Computed values

Crystal  Case  Functional  Remark  C_Q(¹⁷O) [MHz]
amorphous InGaZnO4 (cooled at 270 K/ps)  O atom (bonded to 1 In and 3 Zn; 3.17 Å from the defect) at an O vacancy holding one H (charge +1; as H on metal; the missing O was bonded to 2 In and 1 Ga; nearest metals Ga at 1.9 Å, In at 2.3 Å, In at 2.6 Å, Zn at 2.8 Å and In at 3.1 Å)  HSE06 on r²SCAN geometries  such values missed their lab check; a learned potential made the glass; the sign means little, as η is near 1  -2.71